Calculations on a Zn atom (bonded to 4 O; 3.84 Å from the defect) at interstitial H (charge +1; as a hydroxyl; nearest metals Zn at 2.4 Å, Zn at 2.5 Å, Zn at 2.6 Å, In at 2.7 Å and Zn at 2.9 Å) in a-InGaZnO$_4$ with DFT-r2SCAN (remark: not checked against measurements; a learned potential made the glass; includes a lasting rearrangement of the glass; without the cell's charged background, about 0.2 eV higher per unit of positive charge; with the core hole its sign may differ) yield a Zn 1s XPS binding energy shift (initial-state approximation) referenced to the mean of all Zn sites in the defect-free film of -0.10 eV and a Zn 1s binding energy shift without final-state effects, relative to the same atom in the absence of the defect of -0.02 eV.